First-principles data

According to r²SCAN, KHAs2O6 [P21/c] has a nearest neighbours (H–O) of 0.99 Å, a nearest neighbours (As–O) of 1.65 Å and a nearest neighbours (K–O) of 2.70 Å.
According to r²SCAN, Zn2La4S [C2/m] has a nearest neighbours (Zn–Zn) of 2.76 Å and a nearest neighbours (La–S) of 2.88 Å.
At the r²SCAN level, CdNO4H [P21/c] shows a nearest neighbours (H–O) of 0.97 Å, a nearest neighbours (N–O) of 1.24 Å and a nearest neighbours (Cd–O) of 2.18 Å.
According to r²SCAN+rVV10, Bi2ScBa2 [Ibam] has a nearest neighbours (Sc–Bi) of 2.96 Å and a nearest neighbours (Ba–Bi) of 3.55 Å.